Within CCSD(T)//ωB97X-D3(BJ), gaseous SeO2Br2 (name: dibromodioxoselenium) (remark: not checked against measurements) is found to have a vertical IE of 11.61 eV, a vertical electron affinity of 2.35 eV, an adiabatic electron affinity (EA_a) of 3.68 eV and a VDE (anion) of 4.42 eV. Within B2GP-PLYP-D3(BJ)//ωB97X-D3(BJ), gaseous MoOCl(NEt2) (name: chloro(diethylamido)oxomolybdenum) (remark: not checked against measurements; a ground state's spin is unsure) is found to have a vertical IE of 8.03 eV, a vertical electron affinity of 0.95 eV and an adiabatic electron affinity (EA_a) of 1.27 eV.